At the r2SCAN level, BaMg3S4 (Pm) shows a mass density of 2.62 g/cm^3 and an E_coh of 4.05 eV per atom. According to r²SCAN with spin-orbit coupling, K3InSbAs (Pmc2_1) has a VB-edge spin splitting Δv from r2SCAN of 0.000 meV, a r2SCAN Rashba coefficient αR at the valence band maximum of 0.06 eV Å, a fraction of the valence-band-edge spin texture along a single axis (r2SCAN) of 100 %, an overall single-axis fraction of the VBM spin texture (r2SCAN) of 100 % and a CB-edge spin splitting Δc from r2SCAN of 0.000 meV. At the Boltzmann equation in PET-OMat (on a structure that the potential relaxed and DFT didn't) level, BaNiP2 (Cmcm) (temperature: 300) shows a phonon mean free path at 50% cumulative lattice thermal conductivity at 300 K (BTE, machine-learning potential) of 25.3 nm. According to r2SCAN, AcTeBr (P2_1/c) has a calculated EP at the smallest direct gap of 0.14 eV. According to r²SCAN, of the electrons alone, at long wavelengths, Sm3WO6(BO3) (P6_3) has a refractive index of 2.036 and a linear birefringence of 0.023. According to r2SCAN, Rb2LiAlF6 (I4/mmm) has an average volume per atom of 13 A^3/atom. At the r2SCAN level, RbNaMg2F6 (Cmcm) shows an average volume per atom of 13 A^3/atom. At the HSE06 level, SnCl2F2 (Cmce) shows a calculated electronic band gap of 3.9 eV. At the r2SCAN level, MgAuIn (F-43m) shows a minimum plasma energy over polarizations of 7.63 eV, a solar absorption efficiency of a flat surface of 21 %, a negative of the ratio of the real to the imaginary part of the permittivity at 633 nm of 3.08, a reflectivity at 633 nm of 87 %, a daylight transmittance at a film thickness of 10 nm of 53 % and a polarization-dependent reflectance difference (633 nm) of 0 points. According to r2SCAN, Rb2ZrV2O8 (P-3) has a net magnetization of 0.0 μ_B/atom. According to r²SCAN+rVV10, Na2InGaTe4 (I-4) has a mass density of 4.39 g/cm^3, a formation energy with respect to competing phases of 24 meV atom⁻¹ and an E_coh of 2.94 eV per atom. According to r2SCAN, LaScS3 (Pnma) has an average volume per atom of 23 A^3/atom. According to r2SCAN, Rb2KTaOS3 (Cm) (gap: HSE06, wavelength: 1064, thickness: 500) has a calculated EP at the smallest direct gap of 1.17 eV. According to r²SCAN with spin-orbit coupling, PtI2 (P2_1/c) has an Eg (r2SCAN+SOC) of 0.69 eV. According to r2SCAN, CsSn2I4Cl (I4/mcm) has a mass density of 4.72 g/cm^3, a formation energy with respect to competing phases of 35 meV atom⁻¹ and an E_coh of 2.65 eV per atom. According to PBEsol, at 300 K with vibrations, Sm3InC (Pm-3m) has a finite-temperature volume V at 300 K (DFT-PBEsol, vibrations included) of 24.96 A^3/atom. At the r2SCAN level, IrSbP (P2_1/c) shows a net magnetization of 0.0 μ_B/atom. At the r²SCAN+rVV10 level, RbCu6P2 (P4/mmm) shows an E_f of -0.2 eV per atom. According to phonons alone in PBEsol, at 300 K, Li2InGa (F-43m) has an electron λ_mfp(300 K) of 13.3 nm. At the r2SCAN level, LaLuS3 (Cmcm) shows a phonon frequency ω of the strongest Raman-active mode with ω > 50 cm⁻¹ of 248 cm-1, a scattering efficiency S of the strongest band at Raman shifts above 50 cm⁻¹ of 320.9 10⁻⁹ per cm and steradian, a total Raman scattering efficiency above 50 cm⁻¹ (excluding LO modes) of 926.2 10⁻⁹ per cm and steradian, a strongest-peak-to-total Raman area ratio A_peak/A_total of 35 % and a highest zone-centre vibrational wavenumber excluding the longitudinal-optical (LO) shift of 352 cm-1. According to a calculation of effective masses (r²SCAN on HSE06's structure, without spin-orbit coupling), HgSb2O6 (P-31m) has a lowest hole effective mass in any crystal direction of 0.88 m0, a mh* along the heaviest direction of 1.41 m0, a separation ΔE between the top valence band and the next lower band at the hole band edge of 0.00 eV, a min[E_CB2(k) − E_CB1(k)] for k near the CBM (r2SCAN) of 4.81 eV and a minimum splitting between the top two valence bands near the VBM of 0.00 eV. At the r2SCAN level, Yb2Y2Sb3 (I213) shows an E_f of -1.2 eV per atom. At the r2SCAN level, RbWSbO6 (Ima2) shows an E_f of -2.1 eV per atom. At the HSE06 level, Si2AsH (Pnma) shows a calculated minimum vertical gap between the valence and conduction bands of 2.12 eV.